First-principles data

the aqueous cleavage of the Si-O bond of Si(CH3)3-OSi(CH3)3 by water, 3 further explicit waters, in pure water, direct path with no adduct / LC-ωPBE-D3(BJ)/SMD//B3LYP-D4 (remark: this method missed its lab check) / ΔG‡ at 25 °C (maximum rise in G from the reactants or any prior minimum): 164.0 kJ/mol / log10 of the reaction rate per bond in 1/s from the Eyring equation for pure water at 25 °C: -15.9
the aqueous cleavage of the B-O bond of B(OH)F-OSi(OH)3 (a cluster model of borosilicate glass) by acid hydrolysis with H3O⁺, 3 further explicit waters, etchant at 1 mol/L, associative path / r2SCAN-D4/SMD//B3LYP-D4 (remark: this method missed its lab check; probably too high, as the hydronium must stay beside the bond) / ΔG‡ at 25 °C (maximum rise in G from the reactants or any prior minimum): 53.0 kJ/mol / log10 of the per-bond transition state theory rate in s⁻¹ at 25 °C in 1 M etchant: 3.5
HF-aided reaction of Si(NH<sub>2</sub>)<sub>3</sub>-NHSiH<sub>3</sub> (SiN cluster model) with liquid water to break the Si-N bond, 3 additional explicit H₂O, etchant at 1 mol L⁻¹, associative reaction path / ωB97M-V/C-PCM//B3LYP-D4 (remark: this method missed its lab check; ωB97M-V's Si-N barriers are far below those from measured etch rates) / ΔG‡ at 25 °C (maximum rise in G from the reactants or any prior minimum): 34.3 kJ/mol / log10 of the per-bond transition state theory rate in s⁻¹ at 25 °C in 1 M etchant: 6.8
aqueous cleavage of the Si-Si bond of Si(OSiH3)(SiH3)(OH)-SiH3 (a cluster model of silicon with oxygen) by water, pure water, 3 explicit water molecules added, via the associative pathway / LC-ωPBE-D3(BJ)/SMD//B3LYP-D4 (remark: this method missed its lab check) / ΔG‡ at 25 °C (maximum rise in G from the reactants or any prior minimum): 97.4 kJ/mol / log10 of the reaction rate per bond in 1/s from the Eyring equation for pure water at 25 °C: -4.3
aqueous Ga(OH)<sub>2</sub>(H<sub>2</sub>O)-PH<sub>2</sub> + HF reaction (Ga–P cleavage, GaP cluster model), 4 additional explicit waters, etchant concentration 1 mol L⁻¹, via initial coordination of the entering ligand to the metal, not the lowest route located / r2SCAN-D4/SMD//B3LYP-D4 (remark: this method missed its lab check; the metal has fewer neighbors than in many solids, so may react far more easily than its film; the metal may hold too few waters; ωB97M-V's barriers on metals are below measured ones) / ΔG‡ at 25 °C (maximum rise in G from the reactants or any prior minimum): 60.4 kJ/mol
aqueous-phase P–F bond scission of [PH(O)<sub>2</sub>-F]⁻ by OH⁻, adduct-free direct pathway, 1 M etchant, 3 added explicit waters / ωB97M-V/C-PCM//B3LYP-D4 (remark: this method missed its lab check; continuum solvation is poor at so high a charge) / ΔG‡ at 25 °C (maximum rise in G from the reactants or any prior minimum): 87.4 kJ/mol / log10 of the per-bond transition state theory rate in s⁻¹ at 25 °C in 1 M etchant: -2.5
aqueous cleavage of the Si-N bond of Si(OH)3-NHSiH3 (a cluster model of silicon nitride) by HO2⁻ (keeping its O-O bond), 3 additional explicit H₂O, etchant at 1 mol L⁻¹, associative reaction path / ωB97M-V/C-PCM//B3LYP-D4 (remark: this method missed its lab check; ωB97M-V's Si-N barriers are far below those from measured etch rates) / ΔG‡ at 25 °C (maximum rise in G from the reactants or any prior minimum): 55.4 kJ/mol / log10 of the per-bond transition state theory rate in s⁻¹ at 25 °C in 1 M etchant: 3.1
Si-H bond cleavage in SiH(GeH<sub>3</sub>)F-H (SiGe cluster model) by aqueous HF<sub>2</sub>⁻, 3 additional explicit H₂O, etchant at 1 mol L⁻¹, associative reaction path / PBE0-D3(BJ)/SMD//B3LYP-D4 (remark: this method missed its lab check) / ΔG‡ at 25 °C (maximum rise in G from the reactants or any prior minimum): 58.0 kJ/mol / log10 of the per-bond transition state theory rate in s⁻¹ at 25 °C in 1 M etchant: 2.6